{"formula": "Bi(0001) on SiC(110) (zinc blende structure)", "xc": "r²SCAN+rVV10", "remark": "this method failed its lab check", "work of separation [J/m²]": 1.11, "work of adhesion (at most twice the metal's surface energy) [J/m²]": 0.62, "contact angle [degrees]": 0}